Computed values

Compound & Symmetry & Case & Method & Remark & Result & expt. \\
\hline
Al$_5$N$_2$Sb$_3$ & Cm, No. 8 & - & PET-MAD-S 1.6 (machine-learned potential) & - & modulus of rigidity (Hill average) 34.80 GPa; Young's modulus (Voigt–Reuss–Hill average) 87.05 GPa; Poisson's ratio (Voigt–Reuss–Hill average) 0.251; polycrystalline P-wave velocity 4.841 km s⁻¹; shear sound speed (polycrystalline) 2.792 km s⁻¹; Debye temperature from elastic wave velocities 342.0 K & - \\
ordered ZnS$_{0.2}$Te$_{0.8}$ & Imm2, No. 44 & - & PET-OMat-S+D3(BJ) (machine-learned potential) & - & modulus of rigidity (Hill average) 24.56 GPa; Young's modulus (Voigt–Reuss–Hill average) 63.76 GPa; Poisson's ratio (Voigt–Reuss–Hill average) 0.298; polycrystalline P-wave velocity 3.939 km s⁻¹; shear sound speed (polycrystalline) 2.113 km s⁻¹; Debye temperature from elastic wave velocities 236.4 K & - \\
NbMnPtAl & F$\bar{4}$3m, No. 216 & - & HSE06 & doubtful: the cell is unstable against strain in DFT & modulus of rigidity (Hill average) 31.61 GPa; Young's modulus (Voigt–Reuss–Hill average) 88.81 GPa; elastic constant C$_{11}$ 159.6 GPa; elastic constant C$_{12}$ 153.0 GPa; elastic constant C$_{44}$ 90.20 GPa; Poisson's ratio (Voigt–Reuss–Hill average) 0.405 & - \\
ScTiRu$_6$B & P4/nmm, No. 129 & - & SevenNet-0 (machine-learned potential) & - & modulus of rigidity (Hill average) 17.84 GPa; Young's modulus (Voigt–Reuss–Hill average) 52.09 GPa; highest zone-center phonon frequency of the computed cell 744.7 cm^-1; relative energy vs. F$\bar{4}$3m ordering -39.82 meV/atom; Poisson's ratio (Voigt–Reuss–Hill average) 0.460; polycrystalline P-wave velocity 5.113 km s⁻¹ & - \\
La$_5$CSe$_4$ & I4, No. 79 & - & SevenNet-0 (machine-learned potential) & - & modulus of rigidity (Hill average) 28.29 GPa; Young's modulus (Voigt–Reuss–Hill average) 74.09 GPa; elastic constant C$_{11}$ 121.9 GPa; elastic constant C$_{12}$ 43.25 GPa; elastic constant C$_{13}$ 29.33 GPa; elastic constant C$_{33}$ 135.3 GPa & - \\
plumbous oxide & Fm$\bar{3}$m, No. 225 & lattice fixed to that of BaO & PET-OMat-S (machine-learned potential) & - & modulus of rigidity (Hill average) 17.63 GPa; Young's modulus (Voigt–Reuss–Hill average) 45.39 GPa; elastic constant C$_{11}$ 44.62 GPa; elastic constant C$_{12}$ 31.00 GPa; elastic constant C$_{44}$ 32.63 GPa; Poisson's ratio (Voigt–Reuss–Hill average) 0.287 & - \\
LaZn$_4$Ga$_2$ & Cmmm, No. 65 & pressure: 5 GPa & PET-OMat-S (machine-learned potential) & - & modulus of rigidity (Hill average) 48.78 GPa; Young's modulus (Voigt–Reuss–Hill average) 124.7 GPa; Poisson's ratio (Voigt–Reuss–Hill average) 0.278; polycrystalline P-wave velocity 4.646 km s⁻¹; shear sound speed (polycrystalline) 2.577 km s⁻¹; Debye temperature from elastic wave velocities 329.6 K & - \\
Cs$_2$MoCl$_4$IBr & I4mm, No. 107 & - & MACE-MPA-0 (machine-learned potential) & - & modulus of rigidity (Hill average) 3.24 GPa; Young's modulus (Voigt–Reuss–Hill average) 8.21 GPa; elastic constant C$_{11}$ 10.96 GPa; elastic constant C$_{12}$ 5.85 GPa; elastic constant C$_{13}$ 2.23 GPa; elastic constant C$_{33}$ 10.56 GPa & - \\
alpha-MoB2 & P6/mmm & - & PET-OMat-S (machine-learned potential) & - & modulus of rigidity (Hill average) 154.9 GPa; Young's modulus (Voigt–Reuss–Hill average) 392.6 GPa; elastic constant C$_{11}$ 572.4 GPa; elastic constant C$_{12}$ 108.9 GPa; elastic constant C$_{13}$ 214.9 GPa; elastic constant C$_{33}$ 336.8 GPa & MoB2 (phase not stated): Young's modulus = 569 GPa \\
ordered Zn$_{0.6}$Hg$_{0.4}$S$_{0.8}$Se$_{0.2}$ & I$\bar{4}$m2, No. 119 & - & PET-OMat-S (machine-learned potential) & - & modulus of rigidity (Hill average) 19.86 GPa; Young's modulus (Voigt–Reuss–Hill average) 53.49 GPa; elastic constant C$_{11}$ 95.23 GPa; elastic constant C$_{12}$ 29.25 GPa; elastic constant C$_{13}$ 48.94 GPa; elastic constant C$_{33}$ 80.21 GPa & - \\
Sr2ZrPbO6 & C2/m & - & r²SCAN & - & modulus of rigidity (Hill average) 68.82 GPa; Young's modulus (Voigt–Reuss–Hill average) 178.3 GPa; Poisson's ratio (Voigt–Reuss–Hill average) 0.296; polycrystalline P-wave velocity 5.990 km s⁻¹; shear sound speed (polycrystalline) 3.226 km s⁻¹ & - \\
Ba4Al6O12Se & I-43m & - & PBEsol & - & modulus of rigidity (Hill average) 37.86 GPa; Young's modulus (Voigt–Reuss–Hill average) 98.93 GPa; elastic constant C$_{11}$ 121.8 GPa; elastic constant C$_{12}$ 66.80 GPa; elastic constant C$_{44}$ 46.92 GPa & - \\
Ti$_5$Co$_6$Cu & Immm, No. 71 & - & MACE-MPA-0 (machine-learned potential) & - & modulus of rigidity (Hill average) 57.03 GPa; Young's modulus (Voigt–Reuss–Hill average) 154.4 GPa; Poisson's ratio (Voigt–Reuss–Hill average) 0.354; polycrystalline P-wave velocity 5.957 km s⁻¹; shear sound speed (polycrystalline) 2.835 km s⁻¹; Debye temperature from elastic wave velocities 405.8 K & - \\
CuCd$_2$GaTe$_4$ & Pmn2$_1$, No. 31 & - & PET-OMat-S (machine-learned potential) & - & modulus of rigidity (Hill average) 16.90 GPa; Young's modulus (Voigt–Reuss–Hill average) 44.53 GPa; Poisson's ratio (Voigt–Reuss–Hill average) 0.317; polycrystalline P-wave velocity 3.351 km s⁻¹; shear sound speed (polycrystalline) 1.733 km s⁻¹; Debye temperature from elastic wave velocities 181.9 K & - \\
ScAl$_2$CNO & R$\bar{3}$m, No. 166 & - & MACE-MPA-0 (machine-learned potential) & - & modulus of rigidity (Hill average) 118.2 GPa; Young's modulus (Voigt–Reuss–Hill average) 292.3 GPa; elastic constant C$_{11}$ 369.0 GPa; elastic constant C$_{12}$ 122.8 GPa; elastic constant C$_{13}$ 95.32 GPa; elastic constant C$_{33}$ 306.4 GPa & - \\
Sc$_3$In$_3$WO$_{12}$ & R3, No. 146 & - & CHGNet 0.3.0+D3(BJ) (machine-learned potential) & - & modulus of rigidity (Hill average) 50.87 GPa; Young's modulus (Voigt–Reuss–Hill average) 136.7 GPa; elastic constant C$_{11}$ 209.5 GPa; elastic constant C$_{12}$ 128.3 GPa; elastic constant C$_{13}$ 103.4 GPa; elastic constant C$_{33}$ 222.3 GPa & - \\
Zr$_2$Co$_6$B & Fm$\bar{3}$m, No. 225 & - & SevenNet-0 (machine-learned potential) & - & modulus of rigidity (Hill average) 33.52 GPa; Young's modulus (Voigt–Reuss–Hill average) 94.37 GPa; elastic constant C$_{11}$ 231.6 GPa; elastic constant C$_{12}$ 139.6 GPa; elastic constant C$_{44}$ 27.07 GPa; Poisson's ratio (Voigt–Reuss–Hill average) 0.408 & - \\
Ag$_7$Zn$_3$ & C2/m, No. 12 & - & PET-OMat-S (machine-learned potential) & - & modulus of rigidity (Hill average) 19.40 GPa; Young's modulus (Voigt–Reuss–Hill average) 54.09 GPa; Poisson's ratio (Voigt–Reuss–Hill average) 0.394; polycrystalline P-wave velocity 3.446 km s⁻¹; shear sound speed (polycrystalline) 1.442 km s⁻¹; Debye temperature from elastic wave velocities 189.1 K & - \\
Sr$_4$SbAsBr$_2$ & I$\bar{4}$m2, No. 119 & - & SOGGA & - & modulus of rigidity (Hill average) 18.94 GPa; Young's modulus (Voigt–Reuss–Hill average) 46.88 GPa; elastic constant C$_{11}$ 86.06 GPa; elastic constant C$_{12}$ 11.36 GPa; elastic constant C$_{13}$ 10.69 GPa & - \\
TaCoSi & F$\bar{4}$3m, No. 216 & - & WC & - & modulus of rigidity (Hill average) 125.6 GPa; Young's modulus (Voigt–Reuss–Hill average) 320.4 GPa; relative total energy (Pnma phase taken as zero) 96.06 meV/atom; Poisson's ratio (Voigt–Reuss–Hill average) 0.275; polycrystalline P-wave velocity 6.283 km s⁻¹ & - \\
Pt$_2$Ag$_3$ & I4/mmm, No. 139 & - & EAM (force field) & - & modulus of rigidity (Hill average) 47.33 GPa; Young's modulus (Voigt–Reuss–Hill average) 128.4 GPa; elastic constant C$_{11}$ 273.4 GPa; elastic constant C$_{12}$ 103.2 GPa; elastic constant C$_{13}$ 125.1 GPa; elastic constant C$_{33}$ 150.2 GPa & - \\
ZrPdGe$_2$ & P4/nmm, No. 129 & - & MACE-MPA-0 (machine-learned potential) & - & modulus of rigidity (Hill average) 72.67 GPa; Young's modulus (Voigt–Reuss–Hill average) 182.3 GPa; elastic constant C$_{11}$ 210.2 GPa; elastic constant C$_{12}$ 115.4 GPa; elastic constant C$_{13}$ 84.63 GPa; elastic constant C$_{33}$ 150.6 GPa & - \\
PdCoNi$_4$ & Pmmm, No. 47 & - & MACE-MPA-0 (machine-learned potential) & - & modulus of rigidity (Hill average) 92.43 GPa; Young's modulus (Voigt–Reuss–Hill average) 240.5 GPa; Poisson's ratio (Voigt–Reuss–Hill average) 0.301; polycrystalline P-wave velocity 5.873 km s⁻¹; shear sound speed (polycrystalline) 3.135 km s⁻¹; Debye temperature from elastic wave velocities 458.3 K & - \\
V$_2$ZrTaW$_4$Si$_4$ & Amm2, No. 38 & - & PET-MAD-S 1.6 (machine-learned potential) & - & modulus of rigidity (Hill average) 116.9 GPa; Young's modulus (Voigt–Reuss–Hill average) 295.6 GPa; Poisson's ratio (Voigt–Reuss–Hill average) 0.264; polycrystalline P-wave velocity 5.636 km s⁻¹; shear sound speed (polycrystalline) 3.190 km s⁻¹; Debye temperature from elastic wave velocities 431.0 K & - \\
ScCuGa$_2$ & Cmcm, No. 63 & - & PET-MAD-S 1.6 (machine-learned potential) & - & modulus of rigidity (Hill average) 59.73 GPa; Young's modulus (Voigt–Reuss–Hill average) 148.9 GPa; Poisson's ratio (Voigt–Reuss–Hill average) 0.246; polycrystalline P-wave velocity 5.232 km s⁻¹; shear sound speed (polycrystalline) 3.036 km s⁻¹; Debye temperature from elastic wave velocities 399.0 K & - \\
Sn4STe3 & R3m & - & r²SCAN & - & modulus of rigidity (Hill average) 11.75 GPa; Young's modulus (Voigt–Reuss–Hill average) 29.02 GPa; elastic constant C$_{11}$ 51.83 GPa; elastic constant C$_{12}$ 10.01 GPa; elastic constant C$_{13}$ 13.24 GPa; elastic constant C$_{33}$ 15.38 GPa & - \\
NbRu$_2$Co & Pmm2, No. 25 & - & SevenNet-l3i5 (machine-learned potential) & - & modulus of rigidity (Hill average) 38.11 GPa; Young's modulus (Voigt–Reuss–Hill average) 108.6 GPa; Poisson's ratio (Voigt–Reuss–Hill average) 0.425; polycrystalline P-wave velocity 5.301 km s⁻¹; shear sound speed (polycrystalline) 1.911 km s⁻¹; Debye temperature from elastic wave velocities 267.6 K & - \\
Hf4CdC3 & P63/mmc & - & PET-OMAD-S (machine-learned potential) & - & modulus of rigidity (Hill average) 85.55 GPa; Young's modulus (Voigt–Reuss–Hill average) 213.9 GPa; elastic constant C$_{11}$ 303.7 GPa; elastic constant C$_{12}$ 89.85 GPa; elastic constant C$_{13}$ 73.60 GPa; elastic constant C$_{33}$ 221.1 GPa & - \\
CsCl-type NiTi & - & - & MACE-MPA-0 (machine-learned potential) & - & modulus of rigidity (Hill average) 21.32 GPa; Young's modulus (Voigt–Reuss–Hill average) 60.85 GPa; elastic constant C$_{11}$ 146.7 GPa; elastic constant C$_{12}$ 134.7 GPa; elastic constant C$_{44}$ 46.24 GPa; Poisson's ratio (Voigt–Reuss–Hill average) 0.427 & Young's modulus = 83 GPa (austenite, approximate), C11 = 180 GPa (B2), C12 = 150 GPa (B2), C44 = 40 GPa (B2), Poisson's ratio = 0.33 (austenite); NiTi (phase not stated): shear modulus = 27 GPa (parent (austenite) phase) \\
CoCuAl & Imma, No. 74 & - & MACE-MPA-0 (machine-learned potential) & - & modulus of rigidity (Hill average) 56.82 GPa; Young's modulus (Voigt–Reuss–Hill average) 151.7 GPa; Poisson's ratio (Voigt–Reuss–Hill average) 0.335; polycrystalline P-wave velocity 5.897 km s⁻¹; shear sound speed (polycrystalline) 2.939 km s⁻¹; Debye temperature from elastic wave velocities 422.2 K & - \\
Ti$_2$ScN & R3m, No. 160 & - & MACE-MPA-0 (machine-learned potential) & - & modulus of rigidity (Hill average) 64.41 GPa; Young's modulus (Voigt–Reuss–Hill average) 165.9 GPa; elastic constant C$_{11}$ 263.0 GPa; elastic constant C$_{12}$ 85.63 GPa; elastic constant C$_{13}$ 62.69 GPa; elastic constant C$_{33}$ 233.1 GPa & - \\
HgMnSeTe & P3m1, No. 156 & - & SevenNet-0 (machine-learned potential) & - & modulus of rigidity (Hill average) 9.20 GPa; Young's modulus (Voigt–Reuss–Hill average) 25.78 GPa; elastic constant C$_{11}$ 54.41 GPa; elastic constant C$_{12}$ 37.02 GPa; elastic constant C$_{13}$ 35.41 GPa; elastic constant C$_{33}$ 65.54 GPa & - \\